First-principles data

formula; symmetry; method; remark; result
ordered HgSe0.75Te0.25; R3m; PET-MAD-S 1.6 (machine-learned potential); -; lowest optical phonon at the zone centre (negative if imaginary) 18.24 cm⁻¹
Co2PtCu; Pmmm; DFT (LDA); -; lowest optical phonon at the zone centre (negative if imaginary) 114.8 cm⁻¹
Zr6CrSb2; P-62m; DFT (PBEsol); -; lowest optical phonon at the zone centre (negative if imaginary) 86.28 cm⁻¹
YMnC; P42/mmc; PET-OMat-S (machine-learned potential); not the ground state; lowest optical phonon at the zone centre (negative if imaginary) 106.7 cm⁻¹
Mg6S5Se; C2/m; DFT (PBEsol); -; "lowest optical phonon at the zone centre (negative if imaginary) 128.1 cm⁻¹; mean electronic relative permittivity 5.664; long-wavelength refractive index (mean over directions) 2.380"
YIr2Ge2; P4/nmm; DFT (PBEsol); -; lowest optical phonon at the zone centre (negative if imaginary) 50.97 cm⁻¹
CdSiAs2; Ama2; MACE-MPA-0 (machine-learned potential); -; lowest optical phonon at the zone centre (negative if imaginary) 16.62 cm⁻¹
BaSnCl4; P4/mmm; GAM; -; "lowest optical phonon at the zone centre (negative if imaginary) -66.56 cm⁻¹; mean electronic relative permittivity 3.631; long-wavelength refractive index (mean over directions) 1.905; birefringence (extraordinary less ordinary index) -0.056"
PbSn4S5; C2/m; PET-OMat-S (machine-learned potential); -; lowest optical phonon at the zone centre (negative if imaginary) -40.70 cm⁻¹
C4H3N3; Pc; r2SCAN+D3(BJ); -; lowest optical phonon at the zone centre (negative if imaginary) 65.98 cm⁻¹
NbReSe4; Pm; rVV10; -; lowest optical phonon at the zone centre (negative if imaginary) 100.5 cm⁻¹
CsAsO2; P3121; DFT (LDA); -; lowest optical phonon at the zone centre (negative if imaginary) -68.61 cm⁻¹
KAsO3; Immm; MACE-MPA-0 (machine-learned potential); -; lowest optical phonon at the zone centre (negative if imaginary) -93.24 cm⁻¹
La2Pd2Cu; C2/m; DFT (PBEsol); -; lowest optical phonon at the zone centre (negative if imaginary) 40.17 cm⁻¹
RbPbBi; P63mc; DFT (PBEsol); -; lowest optical phonon at the zone centre (negative if imaginary) 21.09 cm⁻¹
ZnZr4In5; P4/mmm; DFT (PBEsol); -; lowest optical phonon at the zone centre (negative if imaginary) 34.72 cm⁻¹
CuHgScTe3; Cm; MACE-MPA-0 (machine-learned potential); -; lowest optical phonon at the zone centre (negative if imaginary) 29.03 cm⁻¹
ZrPd2NiGe2; P-4m2; SevenNet-l3i5 (machine-learned potential); -; lowest optical phonon at the zone centre (negative if imaginary) 31.67 cm⁻¹
Sc3TiN4; P2/c; MACE-MPA-0 (machine-learned potential); -; lowest optical phonon at the zone centre (negative if imaginary) 150.8 cm⁻¹
InPbSb; R3m; PET-OMAD-S (machine-learned potential); -; lowest optical phonon at the zone centre (negative if imaginary) 35.52 cm⁻¹
Ti8V; I4/mmm; MACE-MPA-0 (machine-learned potential); -; lowest optical phonon at the zone centre (negative if imaginary) -96.36 cm⁻¹
MoAg; Pmma; EAM (force field); -; lowest optical phonon at the zone centre (negative if imaginary) 61.45 cm⁻¹
Sc2Ni2Se7; Fd-3m; PET-OMAD-S (machine-learned potential); -; lowest optical phonon at the zone centre (negative if imaginary) 50.72 cm⁻¹
ScHTeSe; Cmc21; MACE-MPA-0+D3(BJ) (machine-learned potential); doubtful: it relaxed to a cell whose proportions differ from the given one's by over 8%; lowest optical phonon at the zone centre (negative if imaginary) 46.07 cm⁻¹